DFT results

| Compound | Case | Method | Remark | Result |
|---|---|---|---|---|
| F on N's site with added H near the interface of Al2O3 on GaN(0001) | 0.4 Å from the Al2O3/Ga-face GaN(0001) interface (interface 1), on the GaN side | TASK | one site in one model; includes a wider rearrangement of the stack; the same calculation in HSE06 missed its lab check | transition level above valence band of GaN (+1/-1) 2.68 eV |
| near-interfacial oxygen vacancy in the SiO2/GaN(1-100) system | layer: amorphous SiO2, distance from interface 1: 2.3 Å, bonded atoms: 2 Si | TASK | one site in one model; the same calculation in HSE06 missed its lab check | transition level above valence band of GaN (+2/0) 1.22 eV |
| a Ga vacancy near the interface of pseudomorphic Al0.25Ga0.75N on GaN(0001) | 1.0 Å into the Al0.25Ga0.75N from interface 2, the N face, (000-1), of GaN against Al0.25Ga0.75N, at a site bonded to 4 N | HISS | one site in one model; a metastable level in HSE06; a broken-symmetry spin state; the same calculation in HSE06 missed its lab check | transition level above valence band of GaN (+1/0) 1.39 eV |
| Ga_Si near the Si3N4/GaN heterointerface on the polar faces | 2.8 Å into the amorphous Si3N4 from interface 2, the N face, (000-1), of GaN against Si3N4, at a site bonded to 4 N | HISS | one site in one model; the same calculation in HSE06 missed its lab check | transition level above valence band of GaN (0/-1) 1.14 eV |
| Ga vacancy (V_Ga) near the heterojunction of pseudomorphic Al0.5Ga0.5N with GaN(0001) | 6.2 Å deep in GaN from interface 1, the Ga-polar (0001) face of GaN in contact with Al0.5Ga0.5N, 4-fold N coordinated | r²SCAN | one site in one model; the same calculation in HSE06 missed its lab check | transition level above valence band of GaN (0/-1) 0.94 eV; transition level above valence band of GaN (-1/-2) 1.34 eV; transition level above valence band of GaN (-2/-3) 1.76 eV |
| Ga vacancy near the GaN(0001)/Al2SiO5 interface | 3.5 Å deep in GaN from interface 1, the Ga-polar (0001) face of GaN in contact with Al2SiO5, 4-fold N coordinated | r²SCAN | one site in one model; a metastable level in HSE06; the same calculation in HSE06 missed its lab check | transition level above valence band of GaN (0/-1) 1.04 eV; transition level above valence band of GaN (-1/-2) 1.40 eV |
| an O vacancy near the interface of HfO2 on GaN(0001) | 0.8 Å into the amorphous HfO2 from interface 1, the Ga face, (0001), of GaN against HfO2, at a site bonded to 1 Ga + 2 Hf | r²SCAN | one site in one model; a metastable level in HSE06; includes a wider rearrangement of the stack; not converged with the cell's size; the same calculation in HSE06 missed its lab check | transition level above valence band of GaN (+1/0) 1.48 eV |